Calculated properties

| Formula | Case | Method | La 6s character of the excess-electron orbital in the relaxed anion [%] | La 5d character of the excess-electron orbital in the relaxed anion [%] | Proportion of the added electron's orbital lying outside the occupied shells of the free atoms at the optimized anion geometry [%] | r_rms of the extra electron's orbital in the relaxed anion [angstrom] |
|---|---|---|---|---|---|---|
| gaseous LaH(NMe2)2 | name: bis(dimethylamido)hydridolanthanum | ωB97M-V//ωB97X-D3(BJ) | 39 | 25 | 32 | 3.2 |